First-principles data

Crystal; System; Method; Remark; Result
the gas-phase addition MoOCl3 + SiH4 → MoH(SiH3O)Cl3; -; transition-state theory with Eckart tunneling on r²SCAN-D4//ωB97X-D3(BJ); "not checked against measurements; may be far slower at low pressure"; "log10 k_HPL at 100 °C (k in cm³/molecule/s) -23.0; log10 k_HPL at 200 °C (k in cm³/molecule/s) -21.0; log10 k_HPL at 300 °C (k in cm³/molecule/s) -19.7; log10 k_HPL at 400 °C (k in cm³/molecule/s) -18.8"
bare Ge(100) slab with buckled Ge–Ge dimers in p(2×2) periodicity; reaction GeCl4 → GeCl3* + Cl*, surface cell area 1.28 nm²; r²SCAN+rVV10; -; "Ge-Ge separation at the saddle point (bond formed in the reaction) 3.33 Å; dTS(Cl–Ge) of the bond formed in the reaction 2.65 Å; dTS(Ge–Cl) of the bond cleaved in the reaction 2.21 Å; lower bound on the imaginary frequency along the reaction coordinate at the transition state 81 cm-1; ΔE_ZPE of the transition state with respect to the isolated reactants 0.00 eV"